Calculated properties

With transition-state theory on HSE06-D3(BJ)//r²SCAN+rVV10, we obtain for the reaction O-H* + ZnEt2 → O-ZnEt* + C2H6 (first ligand exchange) on OH- and H-covered GaAs(110), each outermost Ga bearing one OH and each outermost As one H (A = 1.35 nm² per surface cell) (remark: r2SCAN+rVV10 missed its lab check on barriers) a base-10 logarithm of the rate constant (s⁻¹) at 300 °C, with the adsorbed state as the initial state of 6.1 and a base-10 logarithm of the rate constant (s⁻¹) at 400 °C, with the adsorbed state as the initial state of 7.0.
Calculations on an ordered monolayer of the amine C12H27N (R-NH2 → RNH2*, R = dodecyl) on bare Nb(110) (5.21 molecules per nm², 2 per cell) with rev-vdW-DF2 yield a gauche defect count of the molecular tails of 0 per cell, an average number of bonds between adsorbate and surface, Nb of 1 per molecule and an average N(molecule)–Nb(surface) bond distance of 2.39 angstrom.
With r²SCAN + T-matrix and Boltzmann transport, we obtain for a substitutional potassium impurity in diamond cubic Si (charge state 0, 1 unpaired spin, K displaced from the lattice site, defect density 1e20 cm⁻³) (remark: this method missed its lab check; leaves out scattering by the defect's spin or reorientation; rough, as an atom is too loosely held to be harmonic) an average phonon-defect scattering rate at 1 THz due to force-constant changes only of 0.70 ns⁻¹, an average phonon-defect scattering rate at 1.5 THz due to force-constant changes only of 74 ns⁻¹, an average phonon-defect scattering rate at 2 THz due to force-constant changes only of 74 ns⁻¹, an average phonon-defect scattering rate at 3 THz due to force-constant changes only of 130 ns⁻¹, an average phonon-defect scattering rate at 4 THz due to force-constant changes only of 190 ns⁻¹ and an average phonon-defect scattering rate at 6 THz due to force-constant changes only of 190 ns⁻¹.
Calculations on a gain peak (mostly the O-H stretch of OH bonded to Ga and In) in the infrared difference spectrum (after less before, reacting groups only, field normal to the surface, 20 cm-1 line width) of the step O-SiH2(NHtBu)* + H2O → O-SiH2(OH)* + tBuNH2 (earlier: SiH2(NHtBu)2 binds at O-H and loses NHtBu as tBuNH2) on amorphous InGaZnO4 with a surface OH density of 6.9 nm⁻² (in-plane cell area of 1.2 nm²) with r²SCAN+rVV10 (remark: such values missed their lab check in r2SCAN+rVV10; one small patch, and a learned potential made the glass; the product may have lower forms) yield a harmonic frequency of 3754 cm⁻¹.
With RPBE on r²SCAN+rVV10 geometries, we obtain for isolated Sr atom on a suspended pristine 1T-HfS2 monolayer (remark: the same calculation in r2SCAN+rVV10 missed its lab check) an Eb at the lowest-energy site, relative to the free atom (positive = bound) of 2.90 eV.
Calculations on an H atom (neighbours Zn at 1.74 Å (which has 2 O), Zn at 1.79 Å (3 O), Zn at 2.09 Å (4 O), Zn at 2.17 Å (4 O); nearest O at 2.51 and 2.59 Å) at an O vacancy holding one H (charge -1; as H on metal; the missing O was bonded to 1 In and 2 Zn; nearest metals Zn at 1.2 Å, In at 1.8 Å, Zn at 2.0 Å, Zn at 3.2 Å and Zn at 3.3 Å) in amorphous indium gallium zinc oxide with an atomic ratio of In:Ga:Zn = 2:1:3 with LAK on r²SCAN geometries (remark: such values missed their lab check, which had only other elements; a learned potential made the glass; it may ionize in a larger cell; metals trap two of the electrons, and in HSE06 such forms are almost never as stable as charge +1) yield a ²H quadrupole coupling constant C_Q of -0.036 MHz and an EFG tensor asymmetry of 0.60.
With harmonic transition-state theory on RPBE//rev-vdW-DF2, we obtain for the reaction Si2Cl6* → 2 SiCl3* on Si-terminated tetragonal MoSi2(112) precovered with 3.2 N(CH3)2 per nm² (1.24 nm² cell) (remark: DFT didn't follow the whole path; may be too fast, as any rise to the separated fragments isn't counted; further bonds break past the saddle) a decadic logarithm of the reactive sticking coefficient at 300 °C in the absence of blocking by the layer of -42.7.
Calculations on the reaction [CH3][N]1[Si]2[N]([CH3])[C]12[CH3]* → cyclo[C(CH3)N(CH3)SiN(CH3)]* on Ru(10-11) with harmonic transition-state theory on rev-vdW-DF2 (remark: this method missed its lab check on barriers; further bonds break past the saddle) yield a decadic logarithm of the backward rate coefficient in s⁻¹ at 300 °C of 11.7.
Calculations on the reaction ZrH* + F* + SiH4(g) → ZrH2* + SiH3F(g) at the added Zr atom (originally bonded to 6 F) on β-ZrF4(100) slab with one ZrF4 unit added (surface area of 1.54 nm² per cell) with ωB97M-V//r²SCAN+rVV10 (remark: not checked against measurements) yield a ΔE_uptake of the ligand of 0.65 eV.
Calculations on molybdenum substituting for gold in cubic Al2Au (No. 225) (rich limits from the elemental reference phases or the onset of spontaneous vacancy formation, neglecting secondary compound phases) with optB86b-vdW on r²SCAN geometries (remark: not checked against measurements) yield a solution energy of Mo under Au-rich conditions, relative to bulk Mo of 2.92 eV and a solution energy of Mo under Al-rich conditions, relative to bulk Mo of 1.59 eV.
With optB88-vdW//rev-vdW-DF2, we obtain for the AlH2(CH3)* fragmentation step giving AlH2* + CH3* on a RuAl(110) slab with an Al/Ru mixed termination (remark: the same calculation in rev-vdW-DF2 missed its lab check; a bond is so stretched that an adsorbate may be little more than its pieces; the barrier may be far too high, as the path may not begin at the reactant's lowest pose; no saddle, as the path falls straight to the products) a ΔE_max of the proposed path vs. adsorbed reactant of 1.17 eV.
With ωB97M-V/SMD//B3LYP-D4 with 12 explicit outer waters, we obtain for aqueous [Ti(C3H5O3)(OH)(H2O)3]²⁺ (octahedral, singlet, ligand bound by 1 alcohol O and 1 carboxyl O, protonated at carboxyl O; ligand, in any protonation state: L-lactate) a sum of IAO charges on the outer-shell water molecules of 0.79 e.
With HSE06 on r²SCAN geometries, we obtain for an O atom (bonded to 2 In and 1 Zn; 2.78 Å from the defect) at an O vacancy holding two H (charge 0; as two H on metals; the missing O was bonded to 2 Ga and 1 Zn; nearest metals Ga at 1.6 Å, Ga at 2.1 Å, Zn at 2.1 Å, Ga at 3.2 Å and In at 3.5 Å) in amorphous indium gallium zinc oxide with an atomic ratio of In:Ga:Zn = 10:1:1 (remark: such values missed their lab check; a learned potential made the glass; includes a lasting rearrangement of the glass) a nuclear quadrupole coupling constant C_Q of ¹⁷O of 2.75 MHz.
With PBE0-D3(BJ)//ωB97X-D3(BJ), we obtain for the entrance-channel complex of the gas-phase TaH3Cl2 + AlH3 → TaH4Cl + AlH2Cl exchange reaction (singlet spin state) (remark: not checked against measurements) an enthalpy change from the free reactants at 298 K of -159.9 kJ mol⁻¹.
Calculations on oxygen substituting for nitrogen paired with zirconium substituting for aluminum in w-AlN (charge 0, spin 1, about Cs symmetry, nucleus: Al with 4 N at 1.87 to 1.91 Å, 2.9 Å from the atom with the most spin, mean of 2 alike) with PBEsol on HSE06 geometries (remark: the ground state is unsure; the isotropic part lacks core polarization) yield an isotropic component of the aluminum-27 hyperfine interaction of 10.6 MHz and a ²⁷Al dipolar hyperfine coupling b (A∥ = a_iso + 2b) of 0.77 MHz.
With r²SCAN, we obtain for an O atom (bonded to 3 Ga; 2.05 Å from the defect) at an O vacancy with one H 2.8 Å away (charge -1; as H on metal; the missing O was bonded to 3 Ga; the metals nearest to the vacant site are Ga at 1.5 Å, Ga at 1.6 Å, Ga at 2.5 Å, Zn at 3.3 Å and Zn at 3.7 Å) in amorphous gallium-zinc oxide (1:2 Ga:Zn) (remark: not checked against measurements; a learned potential made the glass; metals trap two of the electrons, and in HSE06 such forms are almost never as stable as charge +1; without the cell's charged background, about 0.2 eV higher per unit of positive charge; with the core hole its sign may differ) an O 1s XPS binding energy shift (initial-state approximation) referenced to the mean of all O sites in the defect-free film of 0.30 eV and an initial-state contribution to the O 1s binding energy shift, referenced to the same atom with no defect present of 0.17 eV.